Computed values

| compound | case | theory | shortest bond from adsorbate Cl to surface W [Å] |
|---|---|---|---|
| Cl2 adsorbed on the clean W(110) surface | coverage 0.88 per nm², reacted: split into 2 × Cl (on W), 1 Cl-Cl bond opened | RPBE | 2.52 |